Computed values

PdNiK₄Se₄ (space group C2/m) was studied in HSE06, where its average of the 2 shortest interatomic distances from the Se site equals 2.429 Å. C5H10N2Se2 (space group C2/c) was studied in HSE06+D3, where its average of the 2 shortest interatomic distances from the Se site equals 2.006 Å. Within rev-vdW-DF2, NSe (space group P21/c) is found to have an average of the 2 shortest interatomic distances from the Se site of 1.838 Å.